First-principles data

At the MACE-MPA-0 (machine-learned potential) level, the Sc4FeTe(001) surface [C2/c, monoclinic] (d_slab = 10.1 Å) shows a surface energy of 1.1 J/m^2.